DFT-PBEsol gives Sc at the (10-12)[1-210] symmetric tilt boundary in hexagonal close-packed Ru (GB solute coverage = 1.46 atoms nm⁻²) (remark: the same calculation in r2SCAN missed its lab check) a segregation energy from its most stable site in bulk Ru (negative if bound) (most stable site) of -0.88 eV.